Calculated properties

Ba4Zr3O10 [I4/mmm] by r²SCANh -> computed band gap 4.5 eV
CaAs [P-62m, no. 189], +1% [0001] uniaxial strain, lateral dimensions fixed by HSE -> computed band gap 0.3 eV
stannite Cu2CdSiTe4 [I-42m], +2.4% biaxial strain in the (110) plane, other dimensions held by HSE -> computed band gap 1.1 eV
ZrVS3Se [Pm, no. 6] by rVV10 -> computed band gap 0.0 eV
BiSH [P3m1, no. 156] by HSEsol (remark: doubtful: the gap is so narrow that the bands may be crossed or inverted) -> computed band gap 0.1 eV
B-Ta2O5 [C2/c, no. 15], +1% biaxial strain parallel to (001) by evGW0@r²SCAN -> computed band gap 4.8 eV [experimental value: unstrained Ta2O5 (phase not stated): band gap = 3.9 eV]
Pb7Si [P-4m2] by HSE -> computed band gap 0.0 eV
In3Al5Sb7As [R3m, no. 160] by PBEsol+D3(BJ) -> computed band gap 0.0 eV
Mg3RuPd2InGa2 [Amm2, no. 38] by HSE -> computed band gap 0.0 eV
MoCo2Ti [I4/mmm, no. 139] by revTPSS -> computed band gap 0.0 eV
Cs2AgSbF6 [Fm-3m, no. 225] by PBE0 -> computed band gap 4.4 eV
YIn4 [P21/m] by GGA-PBEsol -> computed band gap 0.0 eV